orthorhombic Pt4AuCuSn2 in Amm2 by SevenNet-l3i5 (machine-learned potential) => formation enthalpy -0.3 eV/atom
cubic W6RhNi in Pm-3 by r2SCAN+rVV10 => formation enthalpy 0.1 eV/atom
Sr2Pd3Ge in R-3m by MACE-MPA-0 (machine-learned potential) => formation enthalpy -0.7 eV/atom
monoclinic SnPbHgO2Cl2 in Cm by LDA (remark: doubtful: it includes the strain energy of another functional's geometry) => formation enthalpy -1.2 eV/atom
tetragonal Ti4RhCu3 in P4mm by LDA => formation enthalpy -0.3 eV/atom
orthorhombic In5P2As2Sb in Imm2 by GGA-PBEsol => formation enthalpy -0.1 eV/atom
TaNb2Mo3 in Amm2 by HSE => formation enthalpy -0.1 eV/atom
orthorhombic GaAlNP in P2221 by r²SCAN => formation enthalpy -0.6 eV/atom